Calculated properties

HSE06 gives a Si dangling bond (backed by two Si and one Ge, a centre of the Pb family) near the interface of SiO$_{2}$ layer on Si$_{0.5}$Ge$_{0.5}$(001) strained to match silicon in-plane (0.9 Å into the Si0.5Ge0.5 from interface 1, total charge 0, reaction: Si• + H2 → Si-H + H) (remark: one path at one site in one model; this method missed its lab check) a reaction energy from isolated reactants to isolated products of 1.11 eV.
RPBE gives a Ge dangling bond (backed by two Si and one Ge) near the interface of SiO2 on relaxed Si0.75Ge0.25(001) (0.9 Å into the Si0.75Ge0.25 from interface 1, total charge 0, reaction: Ge• + H2 → Ge-H + H) (remark: one path at one site in one model; an end point may not be fully relaxed; the same calculation in HSE06 missed its lab check) a reaction energy from isolated reactants to isolated products of 1.51 eV.
LC-ωPBE predicts that a Si dangling bond (backed by three O) near the interface of SiO2 on Si(110) (4.3 Å into the amorphous SiO2 from interface 2, total charge 0, reaction: Si• + HF → Si-F + H) (remark: one path at one site in one model; may include a change elsewhere in the stack; not checked against measurements) has a reaction energy from isolated reactants to isolated products of -1.04 eV.